Al on Hf's site next to Sc on Hf's site in HfZrO4 (Pc) (polar orthorhombic phase, Hf and Zr in alternate (001) planes, charge -1, spin 1/2, about C1 symmetry, nucleus: Sc with 7 O at 2.04 to 2.58 Å, part of the defect, 2.58 Å from the atom with the most spin) was studied in r2SCAN on HSE06 geometries (remark: not checked against measurements; this charge is never the stable one), where its scandium-45 quadrupole coupling constant (QCC) equals -19.6 MHz.

the first transition state in the aqueous cleavage of the Si-H bond of SiF3-H by HF with H3O⁺ (3 further explicit waters, etchant at 1 mol/L, its parts already together, associative path; at this point: Si-F forms, Si-O forms and H transfer) was studied in ωB97M-V/SMD//B3LYP-D4, where its Wiberg index of the scissile Si–H bond to the leaving group equals 0.82, its IAO atomic charge at the Si centre equals 1.77 e and its leaving-hydrogen IAO charge equals -0.24 e.

Within rev-vdW-DF2, the band of the antisymmetric Si-F stretch of F bonded to Si (the higher in wavenumber of 2 such; one mode per cell) at the reacting site before the step F* + SiF3* → SiF4 (earlier: SiF4 dissociates at its bond to F) on bare Ir(111) surface (in-plane cell area of 1.0 nm²) (remark: not checked against measurements) is found to have an IR intensity per cell from the dynamic dipole normal to the surface of 0.0 km/mol.

the reaction Co(tmeda)Cl2* → Co(tmeda)Cl* + Cl* on Si-terminated CoSi2(111) (tmeda: tetramethylethylenediamine) was studied in harmonic transition-state theory on r2SCAN+rVV10//rev-vdW-DF2 (remark: the same calculation in rev-vdW-DF2 missed its lab check on barriers), where its lg(k_fwd/s⁻¹) at 200 °C equals 11.9, its lg(k_fwd/s⁻¹) at 300 °C equals 12.0, its lg(k_fwd/s⁻¹) at 400 °C equals 12.1, its log10 of the reverse rate coefficient in s⁻¹ per surface site at 300 °C, for unit coverages of the reacting species equals 11.8 and its log10 of the reactive sticking probability at 300 °C equals 0.0.

Within r2SCAN on HSE06 geometries, silicon substituting for boron adjacent to hydrogen at an interstitial site in c-boron nitride (charge +1, spin 1/2, about C3v symmetry, nucleus: N with 3 B at 1.57 Å and 1 Si at 1.70 Å, 3.32 Å from the atom with the most spin) (remark: this charge is never the stable one) is found to have a ¹⁴N quadrupole coupling constant e²qQ/h of -0.67 MHz and an atomic spin population (Voronoi partitioning) of 0.005 electrons.

Silicon substituting for germanium in alpha-quartz germanium dioxide (P3₁21) (charge 0, C2 symmetry, local vibrational mode: the 9th highest of 10, in a phonon gap) was studied in r2SCAN (remark: its lab check passed, but had no case like this), where its change in harmonic wavenumber when the defect's silicon-28 atom is replaced by silicon-30 equals -1.4 cm-1.

WCl₅ on the bare AlN(101̄0) surface (molecular adsorption, coverage 1.08 nm⁻²) was studied in ωB97M-V//r2SCAN+rVV10 (remark: not checked against measurements; at best metastable, as a reacted form is lower in r2SCAN+rVV10), where its adsorbate binding energy Eb (more negative = stronger binding) equals -5.87 eV.

Within r2SCAN+rVV10, the reaction Ta-O + H2S → Ta-SH + H-O of one molecule with one Ta-O bond in glassy Ta₂O₅ (local environment of one typical 1.87 Å bond before the molecule approaches: 6 O around the attacked Ta, 2 Ta around the departing O, with a 135° bond angle at the latter) (remark: a learned potential made the glass) is found to have a Bader effective charge of the Ta being attacked of 2.94 e and a Bader effective charge of the departing O atom of -1.16 e.